At the RPBE on r2SCAN geometries level, a recoiling Al atom in AlF3 (α-AlF3 structure, bonded to 6 F, 176-atom cell at 0 K, kicked about 3° off [11-20], 38° from pointing at a bonded neighbour, on a line that passes 0.2 Å from the Al atom 4.8 Å ahead, one trajectory after a recoil of 61.6 eV) (remark: not checked against measurements) shows an energy stored in the relaxed damage of 10.84 eV. According to DFT (r2SCAN), the O-site F dopant in amorphous InGaZnO (In/Ga/Zn = 5/1/6) (O site, defect-free cell: d(O–Zn) = 1.99, 2.12 Å, d(O–In) = 2.05, 2.31 Å) (remark: a learned potential made the glass; not checked against measurements; one site in one model) has a Fermi level, counted upwards from the conduction band minimum, at which the ion takes two electrons and parts into a neutral O vacancy and a distant ion (charge +1) of 0.98 eV. At the TASK level, V_O near the orthorhombic Hf$_{0.5}$Zr$_{0.5}$O$_2$(100)/amorphous Al$_2$O$_3$ interface (in orthorhombic Hf$_{0.5}$Zr$_{0.5}$O$_2$, 4.6 Å from interface 2, at a mixed 1Hf/2Zr coordinated site) (remark: one site in one model; the same calculation in HSE06 missed its lab check) shows a transition level above valence band of orthorhombic Hf0.5Zr0.5O2 (+2/+1) of 3.17 eV, a transition level above valence band of orthorhombic Hf0.5Zr0.5O2 (+1/0) of 3.72 eV and a transition level above valence band of orthorhombic Hf0.5Zr0.5O2 (0/-2) of 4.75 eV. At the DFT (PBEsol) level, monoclinic (P21/c) HfO2 with Ca on 6.25% of the cation sites and Nb on 12.5% of the cation sites (stress-free, one quasi-random Hf26Nb4Ca2O64 cell) (remark: not checked against measurements) shows an energy relative to the polar Pca21 phase of -74.6 meV per formula unit. At the PBEsol ΔSCF on r2SCAN+rVV10 geometries level, a C atom (in C5H7NiO2; bonded to H and 2 C) of the adsorbed product of the step Si-H* + Ni(acac)2 → Si-Ni(acac)* + Hacac on Si(100)-(2×1), with one H on each dimer atom (coverage 0.85 per nm²) (remark: its lab check passed, but had no case like this; the product may have lower forms) shows a core-level C 1s binding energy (from the vacuum level of the adsorbate-free surface, calibrated to one measured line) of 288.47 eV. At the RPBE ΔSCF on r2SCAN+rVV10 geometries level, a C atom (bonded to H, 2 C and Co; one of 4 alike) of intact adsorbed CoCp2 on clean RuAl(110) surface (surface concentration Γ = 1.00 nm⁻²) (remark: not checked against measurements; partly dissociated, with a bond stretched by over 18%; may be in another magnetic state; at best metastable, as a reacted form is lower) shows a core-level C 1s binding-energy shift (relative to C bonded to 4 H in gaseous CH4, after adding the adsorbate-free surface's work function) of -2.33 eV. At the ωB97M-V/C-PCM//B3LYP-D4 level, the wet-etch step in which HF in water breaks the Si-O bond of the SiO$_2$ cluster model Si(OH)$_2$F-OSiH$_3$ (4 additional explicit H₂O, etchant at 1 mol L⁻¹, associative reaction path) (remark: this method missed its lab check; in ωB97M-V/SMD it lies below a neighboring minimum, so is no barrier from that side) shows a Gibbs energy of the third transition state relative to the separated reactants (Si-O breaks, 25 °C) of 38.4 kJ/mol. According to r2SCAN with semicore states, a Zn atom (bonded to 4 O at 1.95 to 1.99 Å) in amorphous Ga-Zn-O with Ga:Zn = 1:5 (undefected host, quenched structure no. 3) (remark: such values missed their lab check; a learned potential made the glass) has a quadrupole coupling C_Q of ⁶⁷Zn of 7.6 MHz. At the DFT (PBEsol) level, randomly placed Ga atoms on Si sites in TiSi2 (Fddd) (11.9 per 100 lattice sites, or 18% of the Si sites) shows a typical distance from Ga to the nearest Ga of 2.83 Å, a typical distance from Ga to the nearest Ti of 2.59 Å, a typical distance from Ga to the nearest Si of 2.58 Å, a typical distance from Ti to the nearest Ti of 3.15 Å, a typical distance from Ti to the nearest Si of 2.53 Å and a typical distance from Si to the nearest Si of 2.53 Å. At the r2SCAN on r2SCAN+rVV10 geometries level, a C atom (in C6H14NSi; bonded to 3 H and C; one of 4 alike) of reacted SiH3(NiPr2) (split into C6H14NSi (on Pd) and 3 × H (on Pd)) on bare (111)-oriented palladium surface (surface concentration Γ = 0.95 nm⁻²) (remark: other products may be lower; the hole is probably overscreened in this small cell) shows a Bader charge of C (with the core hole, counting its charge) of -1.10 e and an adsorbate's gain of Bader electrons with the core hole (which overstates the charge transfer) of 0.45. According to rev-vdW-DF2, 1L-InSe on polar 1L-Ga$_2$Te$_3$ (α-In$_2$Se$_3$ type) (cells: 1×1 on 1×1, strained to fit: polar layer, polar-layer dipole: from away (initial) to toward InSe (final)) (remark: not checked against measurements; rough, as the gap is nearly or fully closed; sensitive to the choice of valence shells) has a change in energy of 0.73 meV/Å². At the r2SCAN on HSE06 geometries level, a Nb$_\text{Si}$ center in zinc-blende SiGe (F-43m, No. 216) (an ordered alloy, charge 0, spin 1/2, about D2d symmetry, nucleus: Ge with 3 Si at 2.39 to 2.40 Å and 1 Nb at 2.54 Å, 2.54 Å from the atom with the most spin, mean of 4 alike) shows a net spin on the atom (in its Voronoi cell) of 0.007 electrons. According to DFT-LDA, perovskite SrZrO3 with 1 Ga for Zr and 1 interstitial H in 8 formula units (lowest arrangement found, stress-free, space group P1, pseudocubic axes a ≤ b ≤ c) (remark: not checked against measurements; the cell is polar, so this may be a frozen ferroelectric's response; includes local shifts around the defects) has an ionic polarization from formal charges of 1.6 μC/cm². According to r2SCAN+rVV10, an MFM capacitor at 0 V (ferroelectric: Pca21 Hf$_{0.5}$Zr$_{0.5}$O$_2$ (111), both electrodes: Rh (111)) (6 cation planes thick, ordered alloy, fcc Rh strained to fit the film, abrupt single-domain model, polarization counted from cubic fluorite, with 1/2 O added for each outermost cation at its top interface, polarized toward the top interface) (remark: not checked against measurements) has an out-of-plane zero-field polarization of the structure in the film's middle (counted from cubic fluorite) of 40.9 μC/cm², an electric displacement field in the film's middle of 43.0 μC/cm², an out-of-plane strain in the film's middle (relative to the bulk at the same in-plane lattice) of -0.2 % and a mean out-of-plane polar cation-anion offset in the bulk of 0.17 Å. According to DFT (r2SCAN), N_O with added F near the a-SiO$_2$/a-InGaZnO$_4$ interface (1.3 Å into the a-InGaZnO$_4$ from interface 1) (remark: one site in one model; includes a wider rearrangement of the stack; an unsure charge correction; its depth differs with its charge; not checked against measurements) has a binding energy (positive if bound) relative to a free F atom (charge +6 before and after) of 5.81 eV, a binding energy (positive if bound) relative to a free F atom (charge +4 before and after) of 4.89 eV, a binding energy (positive if bound) relative to a free F atom (charge +3 before and after) of 4.44 eV, a binding energy (positive if bound) relative to a free F atom (charge +2 before and after) of 4.82 eV and a binding energy (positive if bound) relative to a free F atom (charge +1 before and after) of 4.52 eV. According to DFT (r2SCAN), a Zn atom (bonded to 4 O; 1.88 Å from the defect) at an O vacancy with one H 6.8 Å away (charge +1; as H on metal; the missing O was bonded to 2 In, 1 Ga and 1 Zn; the metals nearest to the vacant site are Zn at 1.9 Å, In at 1.9 Å, Ga at 2.3 Å, In at 2.5 Å and In at 3.4 Å) in amorphous mixed oxide of indium, gallium and zinc in the atomic proportions 3:2:1 (remark: not checked against measurements; a learned potential made the glass; includes a lasting rearrangement of the glass; without the cell's charged background, about 0.2 eV higher per unit of positive charge; with the core hole its sign may differ) has an initial-state Zn 1s binding-energy shift (relative to its element's mean in the defect-free film) of 0.28 eV and an initial-state Zn 1s binding-energy shift (relative to the same atom without the defect) of 0.29 eV. At the r2SCAN+rVV10 level, a B$_\text{Se}$ center in MgZnSe$_2$ (P-4m2, No. 115) (chemically ordered alloy) (remark: the spin is unsure) shows a unpaired electrons (charge +3) of 0.0, a unpaired electrons (charge +1) of 0.0, a unpaired electrons (charge -1) of 2 and a unpaired electrons (charge -2) of 1. At the B2GP-PLYP-D3(BJ)//ωB97X-D3(BJ) level, the gas-phase dissociative electron attachment e⁻ + LaPhCl2 → LaCl2 + Ph⁻ (remark: not checked against measurements) shows a thermochemical threshold energy at 0 K of 2.36 eV. At the hybrid DFT (HSE06) level, a C$_\text{i}$ center in ZrO$_2$ (P4$_2$/nmc, No. 137) (remark: a lower state may be missing; a further charge may be stable; this method missed its lab check) shows a lowest stable charge of -2 e. According to r2SCAN-D4//ωB97X-D3(BJ), the gas-phase ligand exchange NbCp(CO)4 + Al(CH3)3 → Nb(CH3)(CO)4 + Al(CH3)2Cp (remark: not checked against measurements) has a reaction enthalpy at 298 K of 231.5 kJ/mol. At the RPBE on r2SCAN geometries level, Hf diffusion by exchange with a vacancy in TaN (P-62m, No. 189) (at a Ta lattice site with a paired Ta vacancy, rich limits bounded by the pure elements or by spontaneously forming vacancies, no competing compounds included) (remark: the same calculation in r2SCAN missed its lab check; may not be converged with the cell's size; diffusion in real samples may be far faster) shows an activation energy of diffusion with equilibrium vacancies (Ta-rich) of 5.75 eV and an activation energy of diffusion with equilibrium vacancies (N-rich) of 3.78 eV. According to DD-PBE0 on HSE06 geometries, the V$_\text{P}$–Mg$_\text{Ga}$ complex in cubic GaP (charge +1, spin 1/2, about C3v symmetry, nucleus: P with 4 Ga at 2.36 Å, 5.77 Å from the atom with the most spin, mean of 6 alike) (remark: this charge is never the stable one; the isotropic part lacks core polarization) has an isotropic ³¹P hyperfine coupling a of 13.7 MHz and an axial ³¹P hyperfine coupling b (A∥ = a + 2b) of 1.34 MHz. According to HISS, an O vacancy with added H near the interface of monoclinic HfO2(001) on amorphous SiO2 (2.0 Å into the amorphous SiO2 from interface 1) (remark: one site in one model; a metastable level in HSE06; the passivant doesn't stay bonded at the defect; includes a wider rearrangement of the stack; the same calculation in HSE06 missed its lab check) has a transition level above valence band of monoclinic HfO2 (+3/+2) of 5.63 eV and a transition level above valence band of monoclinic HfO2 (+2/+1) of 1.10 eV. At the DFT (r2SCAN) level, a Re$_\text{Si}$ center in 4H-SiC (P6$_3$mc, No. 186) (lowest-energy configuration for each charge state) (remark: not checked against measurements) shows a lowest principal value of the elastic dipole (positive if it expands the crystal) (charge +1, Fermi level at the valence band top) of 4.1 eV, a middle principal value of the elastic dipole (positive if it expands the crystal) (charge +1, Fermi level at the valence band top) of 11.2 eV and a highest principal value of the elastic dipole (positive if it expands the crystal) (charge +1, Fermi level at the valence band top) of 11.2 eV. According to LAK on r2SCAN geometries, an O atom (bonded to 1 In and 2 Ga at 1.83 to 2.17 Å) (the lower in coupling of 2 such) in amorphous In-Ga-Zn oxide (In:Ga:Zn = 1:2:1) (defect-free, quenched sample 5) (remark: such values missed their lab check; a learned potential made the glass) has a quadrupole coupling C_Q of ¹⁷O of 4.96 MHz. According to RPBE//r2SCAN+rVV10, the reaction H2 → H* + H* (dissociative adsorption) on bare Cu(100) facet (1.01 nm² slab cell) (remark: r2SCAN+rVV10 missed its lab check on barriers) has an activation barrier (from the adsorbed state) of 0.43 eV, a transition-state energy (relative to the separated reactants) of 0.69 eV, a reverse barrier of 0.79 eV and an overall barrier (largest rise from any state to a later one) of 0.69 eV. According to hybrid DFT (HSE06), an H interstitial near the Al$_2$SiO$_5$/GaN(0001) interface (interface 1: amorphous Al$_2$SiO$_5$ on the (0001) Ga-terminated face of GaN, site 1.8 Å into the Al$_2$SiO$_5$, bonded to 1 O at q = +1, to 1 Si at q = -1) (remark: one site in one model; its depth differs with its charge) has a net spin moment (charge state +1) of 0.00 μB, a length of the H atom's shortest bond, to O (charge state +1) of 1.038 Å and an intrinsic atomic orbital (IAO) charge of the H atom (charge state +1) of 0.37 e. At the r2SCAN ΔSCF on r2SCAN+rVV10 geometries level, a surface O atom (bonded to 2 La, and to W of the adsorbate; 0.2 Å above the adsorbate-free surface's top heavy atom) beside the adsorbed product of the step O-H* + WF6 → O-WF5* + HF on hydroxylated hexagonal La2O3(0001), with 10.0 OH per nm² (coverage 0.83 per nm²) (remark: its lab check passed, but had no case like this; one of several forms of this termination; the surface is metastable, as it has a lower form; the product may have lower forms; a little less sure, as it converged slowly) shows a core-level O 1s binding energy (from the vacuum level of the adsorbate-free surface, calibrated to one measured line) of 533.91 eV. According to hybrid DFT (HSE06), the O-site F dopant in amorphous InGaZnO (In/Ga/Zn = 1/4/1) (remark: a learned potential made the glass; not checked against measurements; a lower hop is often missed; one hop doesn't show how mobile it is) has a standard deviation over sites of the lowest single-hop barrier (charge +1, F moves to another place) of 0.61 eV. According to HSE06-D3(BJ)//r2SCAN+rVV10 with a ωB97M-V cluster correction, the etch step (*O)SiCl3 + HCl(g) → *OH + SiCl4(g) (HCl breaking the last Si-O back bond; once the site has reacted with 2 HCl) on α-cristobalite SiO$_2$(101) surface with a coverage of 4.9 Cl/nm² (periodic slab with a lateral area of 1.63 nm²) (remark: r2SCAN+rVV10 missed its lab check on barriers) has an activation barrier (from the adsorbed state) of 1.57 eV, a transition-state energy (relative to the separated reactants) of 1.34 eV, a reverse barrier (from the adsorbed products) of 1.24 eV and an overall barrier (largest rise from any state to a later one, desorption included) of 1.57 eV. According to DFT (r2SCAN), interstitial hydrogen in amorphous indium hafnium zinc oxide (In:Hf:Zn = 3:1:2) (145-atom cell, configuration 6, Fermi energy at the conduction band edge, ½H$_2$ reference) (remark: a learned potential made the glass; not checked against measurements) has a formation energy at the most stable site (charge +1) of -1.39 eV and a formation energy at the most stable site (charge -1, counting only the hydride at -1) of 0.57 eV. At the HISS level, an O vacancy with added 2 H near the interface of La-doped HfO2/SiO2 on Si(001) (0.2 Å into the amorphous HfO2 from interface 2, the first interface of SiO2 with HfO2) (remark: one site in one model; includes a wider rearrangement of the stack; a lower structure may be missing; the passivant doesn't stay bonded at the defect; its depth differs with its charge; not checked against measurements) shows a binding energy (positive if bound) relative to 2 free H atoms (Fermi level at the VBM of Si) of 5.13 eV.